HSE06 on r²SCAN geometries predicts that an H atom (of a hydroxyl; nearest O at 0.970 and 2.50 Å; its O has Zn at 1.96 Å (which has 4 O), Ga at 2.08 Å (5 O), Zn at 2.31 Å (5 O)) at interstitial H (charge -1; as a hydroxyl; nearest metals Zn at 2.4 Å, Ga at 2.4 Å, Zn at 2.7 Å, In at 3.1 Å and In at 3.3 Å) in amorphous InGaZnO4 (remark: such values missed their lab check, which had only other elements; a learned potential made the glass; metals trap two of the electrons, and in HSE06 such forms are almost never as stable as charge +1; includes a lasting rearrangement of the glass) has a ²H quadrupolar coupling constant (C_Q) of 0.293 MHz and an electric-field-gradient (EFG) asymmetry η of 0.01.

r²SCAN with HSE06 band edges predicts that Cu_i in Dy2O3 [No. 206] (remark: a lower state may be missing; less sure for a partly filled d or f shell; the carriers may be the host's own; the host's gap may be too narrow) has a (3+/2+) CTL above the VBM of 0.68 eV, a (3+/2+) CTL below the CBM of 4.77 eV, a (2+/+) CTL above the VBM of 1.35 eV and a (2+/+) CTL below the CBM of 4.10 eV.

r²SCAN+rVV10 predicts that a gain peak (mostly the O-H stretch of OH bonded to Si) in the infrared difference spectrum (after less before, reacting groups only, field normal to the surface, 20 cm-1 line width) of the step O-H* + SiH3(NiPr2) → O-SiH3* + HNiPr2 on hydroxylated (101) face of α-cristobalite SiO2 with 4.9 OH nm⁻² present as single silanols (1.6 nm² cell) (remark: such values missed their lab check in r2SCAN+rVV10; the product may have lower forms) has a band position (harmonic approximation) of 3806 cm^-1.

RPBE//r²SCAN+rVV10 gives an inhibitor layer of pyridine (bound by pyridine → C5H4N* + ½ H2) on bare Mo(110) (1.54 nm² cell) (remark: r2SCAN+rVV10 missed its lab check on layers' densities and losses) a differential adsorption reaction energy per molecule, 3.9 → 4.6 molecules/nm² (negative = exothermic) of 1.28 eV and a differential adsorption reaction energy per molecule, 4.6 → 5.2 molecules/nm² (negative = exothermic) of 2.30 eV.